First-principles data

With PBEsol0, we obtain for HfZrTiPtS<sub>8</sub> (P2/m) (remark: doubtful: it includes the strain energy of another functional's geometry) a mixing enthalpy with respect to P2/m Zr<sub>2</sub>TiPtS<sub>8</sub> and P2/m Hf<sub>2</sub>TiPtS<sub>8</sub> of 0.188 meV per atom.